First-principles data

orthorhombic Zr2TiPb3O9 (#65), at 12 GPa / DFT (r2SCAN) (remark: doubtful) / hole mass (harmonic mean over directions): 0.473 m_e
hexagonal GaBN2 (#189), at 2 GPa / DFT (LDA) (remark: doubtful) / hole mass (harmonic mean over directions): 1.075 m_e
trigonal Al2ScYO6 (#164) / DFT (r2SCAN) / hole mass (harmonic mean over directions): 1.191 m_e
rhombohedral AlGaSc2O6 (#146) / DFT-PBEsol (remark: doubtful) / hole mass (harmonic mean over directions): 1.074 m_e
GeSi3 (Cm) / GFN1-xTB (tight binding) / hole mass (harmonic mean over directions): 0.405 m_e
LiYZr2O6 (Amm2) / DFT-PBE / hole mass (harmonic mean over directions): 1.786 m_e
rhombohedral ZnTe (#160) / DFT-PBEsol / hole mass (harmonic mean over directions): 0.198 m_e [observed: ZnTe (zincblende, F-43m): hole mass = 0.6 m_e]
CuPt-ordered In0.5Ga0.5P, +0.75% biaxial strain in the (0001) plane / DFT-PBE / hole mass (harmonic mean over directions): 0.139 m_e / energy relative to the unstrained cell: 1.079 meV/atom / mean in-plane stress, positive in tension: 1.044 GPa
monoclinic ordered Ge0.375Si0.625 (#8) / GFN1-xTB (tight binding) / hole mass (harmonic mean over directions): 0.184 m_e
AgMgHBr2 (P2/m) / DFT (r2SCAN) (remark: doubtful) / hole mass (harmonic mean over directions): 0.917 m_e
monoclinic YScN2 (#10) / DFT (r2SCAN) / hole mass (harmonic mean over directions): 0.364 m_e
trigonal ordered GaSe0.5S0.5 (#156), at 4.5 GPa / rev-vdW-DF2 / hole mass (harmonic mean over directions): 0.233 m_e